Calculations on Nb4Cu (Fmmm) with r²SCAN yield a DOS within ~0.2 eV of EF of 0.867 states/eV per atom.
Calculations on Ga3GeSe2 (Immm) with GGA-PBEsol yield a DOS within ~0.2 eV of EF of 0.228 states/eV per atom, a VRH shear modulus G of 39.04 GPa, an E_Hill of 98.16 GPa, a Poisson's ratio νH in the Hill approximation of 0.257, an aggregate compressional wave velocity VP of 4.377 km s⁻¹ and a polycrystalline transverse sound velocity of 2.503 km s⁻¹.
Calculations on NiAg7 (Fm-3m) with HSE yield a DOS within ~0.2 eV of EF of 0.237 states/eV per atom.
With TPSS, we obtain for ZrCo2As2 (I4/mmm) a DOS within ~0.2 eV of EF of 0.418 states/eV per atom, a near-EF spin polarization of -13.58 % and a largest on-site spin moment of 0.618 μ_B.
Calculations on YPt2Pd (P4/mmm) with HISS yield a DOS within ~0.2 eV of EF of 0.300 states/eV per atom and an average Fermi velocity of 7.617 10⁵ m/s.
Calculations on TiNbGa2As2 (P4mm) (lattice parameters set to TiNbSi2As2 values) with HSE yield a DOS within ~0.2 eV of EF of 0.362 states/eV per atom.
Calculations on AgCu2Sn2 (P-6m2) (on the lattice of PdCu2Sn2) with rVV10 yield a DOS within ~0.2 eV of EF of 0.383 states/eV per atom.
With HSE, we obtain for SrAgP (P-6m2) (lattice parameters set to SrPdP values) a DOS within ~0.2 eV of EF of 0.198 states/eV per atom and an average Fermi velocity of 4.052 10⁵ m/s.
Calculations on hexagonal PtSn (biaxially strained by +1.6% in the (11-20) plane) with DFT-LDA yield a DOS within ~0.2 eV of EF of 0.374 states/eV per atom, an average Fermi velocity of 9.462 10⁵ m/s, an E_strain of 6.140 meV per atom and a mean biaxial stress (tension positive) of 3.063 GPa.
With r²SCAN, we obtain for SrAgIn2Ge (I4mm) a DOS within ~0.2 eV of EF of 0.207 states/eV per atom, an intraband plasma frequency ωp (isotropic average) of 4.096 eV, an intraband plasma energy for polarisation parallel to the basal plane of 4.793 eV, a free-carrier plasma energy in the c direction of 2.094 eV, a (ρλ)_avg over directions of 28.23 10⁻¹⁶ Ω m² and a basal-plane resistivity scaling figure of merit (ρ0λ) of 20.93 10⁻¹⁶ Ω m².
With r²SCAN, we obtain for TiGaO3 (R-3) a DOS within ~0.2 eV of EF of 0.400 states/eV per atom, a near-EF spin polarization of 100 % and a largest on-site spin moment of 0.722 μ_B.
With GGA-PBEsol, we obtain for CaNiRuSi2 (I-4m2) a DOS within ~0.2 eV of EF of 0.373 states/eV per atom, a VRH shear modulus G of 79.55 GPa, an E_Hill of 197.6 GPa, a c11 of 227.5 GPa, a c12 of 97.13 GPa and a c13 of 77.28 GPa.
Calculations on Nb2W (I4/mmm) with GGA-PBEsol yield a DOS within ~0.2 eV of EF of 0.942 states/eV per atom, an average Fermi velocity of 5.446 10⁵ m/s, an intraband plasma frequency ωp (isotropic average) of 7.753 eV, an intraband plasma energy for polarisation parallel to the basal plane of 8.086 eV, a free-carrier plasma energy in the c direction of 7.038 eV and a (ρλ)_avg over directions of 5.827 10⁻¹⁶ Ω m².
With r²SCAN, we obtain for BaMgPt2In (I-4m2) a DOS within ~0.2 eV of EF of 0.462 states/eV per atom, an intraband plasma frequency ωp (isotropic average) of 4.697 eV, an intraband plasma energy for polarisation parallel to the basal plane of 4.738 eV, a free-carrier plasma energy in the c direction of 4.612 eV, a (ρλ)_avg over directions of 15.33 10⁻¹⁶ Ω m² and a basal-plane resistivity scaling figure of merit (ρ0λ) of 14.40 10⁻¹⁶ Ω m².
Calculations on rock-salt GaTe (Fm-3m) with r²SCAN yield a DOS within ~0.2 eV of EF of 0.392 states/eV per atom, an average Fermi velocity of 11.50 10⁵ m/s, a VRH shear modulus G of 23.03 GPa, an E_Hill of 60.42 GPa, a c11 of 92.18 GPa and a c12 of 34.21 GPa.
Calculations on antiperovskite Sc3InN (Pm-3m) with DFT-LDA yield a DOS within ~0.2 eV of EF of 0.476 states/eV per atom.
Calculations on CuNiO2 (C2/m) (biaxially strained by +1% in the (001) plane) with GGA-PBEsol yield a DOS within ~0.2 eV of EF of 0.302 states/eV per atom, an average Fermi velocity of 2.448 10⁵ m/s, a near-EF spin polarization of 83.12 %, a largest on-site spin moment of 1.114 μ_B, an E_strain of 1.293 meV per atom and a mean biaxial stress (tension positive) of 2.248 GPa.
Calculations on WCo2GeSi2 (P4mm) with DFT-LDA yield a DOS within ~0.2 eV of EF of 0.620 states/eV per atom.
Calculations on CoCu2SiSe4 (I-42m) with BEEF-vdW (remark: not the ground state) yield a DOS within ~0.2 eV of EF of 0.343 states/eV per atom, a near-EF spin polarization of -78.59 % and a largest on-site spin moment of 2.165 μ_B.
With r²SCAN, we obtain for MnCu2SnTe3Se (Cm) (lattice parameters set to MgCu2SnTe3Se values) a DOS within ~0.2 eV of EF of 0.064 states/eV per atom, a near-EF spin polarization of 5.33 % and a largest on-site spin moment of 4.418 μ_B.
Calculations on Zr3RuCd2 (P4/mmm) (lattice parameters set to Ti3RuCd2 values) with r²SCAN yield a DOS within ~0.2 eV of EF of 0.784 states/eV per atom.
Calculations on CdY2ScN (P4/mmm) with r²SCAN yield a DOS within ~0.2 eV of EF of 0.582 states/eV per atom, an intraband plasma frequency ωp (isotropic average) of 1.645 eV, an intraband plasma energy for polarisation parallel to the basal plane of 1.483 eV, a free-carrier plasma energy in the c direction of 1.929 eV, a (ρλ)_avg over directions of 34.45 10⁻¹⁶ Ω m² and a basal-plane resistivity scaling figure of merit (ρ0λ) of 41.90 10⁻¹⁶ Ω m².
Calculations on BaLaNi2As2 (P-3m1) with HSE yield a DOS within ~0.2 eV of EF of 0.250 states/eV per atom.
Calculations on CaAgZn2 (R-3m) with HSE yield a DOS within ~0.2 eV of EF of 0.362 states/eV per atom and an average Fermi velocity of 9.897 10⁵ m/s.